Crystal, Space group, Case, Functional, Result
rhombohedral Sc3Al2N5, "R-3m, No. 166", +3% equibiaxial strain in (0001), r2SCAN meta-GGA, minimum optical phonon frequency ω_min at the Γ point (imaginary modes negative) 116.5 cm^-1
cubic Hf3VC4, "Pm-3m, No. 221", -, DFT-LDA, ΔE_f -0.8 eV/atom
tetragonal HfZr2Pd, "P4/mmm, No. 123", -, DFT-LDA, V/N 19 Å^3/atom
monoclinic ZrTiV2N2, "Pm, No. 6", -, DFT (PBEsol), electronic DOS in a window of about ±0.2 eV centered on the Fermi energy 0.578 states/eV per atom; shear modulus (VRH average) 110.8 GPa; modulus of elasticity (Hill average) 284.6 GPa; intraband plasma frequency ω_p (isotropic average) 2.618 eV; orientationally averaged ρλ figure of merit 17.72 10⁻¹⁶ Ω m²; Poisson's ratio (Voigt–Reuss–Hill average) 0.285